Calculated properties

Formula	Space group	Theory	Result
rhombohedral SrZnGe2O6	R-3	PBEsol	Voigt–Reuss–Hill shear modulus 53.57 GPa; Young's modulus (Voigt–Reuss–Hill average) 138.6 GPa; C11 263.4 GPa; C12 94.07 GPa; C13 35.57 GPa
hexagonal Sc2PtPdGa2	P-6m2	SevenNet-l3i5 (machine-learned potential)	Voigt–Reuss–Hill shear modulus 21.78 GPa; Young's modulus (Voigt–Reuss–Hill average) 61.51 GPa; C11 202.2 GPa; C12 148.4 GPa; C13 81.04 GPa; C33 116.9 GPa